Al(N(CH<sub>3</sub>)<sub>2</sub>)2 adsorbed on the Al-terminated RuAl(100) surface by RPBE//rev-vdW-DF2 (remark: the same calculation in rev-vdW-DF2 missed its lab check) → formation energy relative to Al(s), CH<sub>4</sub>(g), NH<sub>3</sub>(g) and H<sub>2</sub>(g) 3.63 eV
cyclic C(CH(CH<sub>3</sub>)<sub>2</sub>)CHCHC(CH<sub>3</sub>)(O)CHCH adsorbed on Ru(10-11) by r2SCAN+rVV10//rev-vdW-DF2 (remark: the same calculation in rev-vdW-DF2 missed its lab check) → ΔE<sub>f</sub> (vs. CH<sub>4</sub>(g), H<sub>2</sub>O(g), H<sub>2</sub>(g)) 6.88 eV
CHC adsorbed on Si-terminated C49-TiSi2(021) (axes a < c < b) by RPBE//rev-vdW-DF2 (remark: the same calculation in rev-vdW-DF2 missed its lab check) → E<sub>form</sub> using CH<sub>4</sub> gas and H<sub>2</sub> gas as references 3.30 eV
AlCl4 adsorbed on Al-terminated Al3Ta(110) by rev-vdW-DF2 (remark: this method missed its lab check) → formation energy (reference species: Al(s), HCl(g), H<sub>2</sub>(g)) -6.78 eV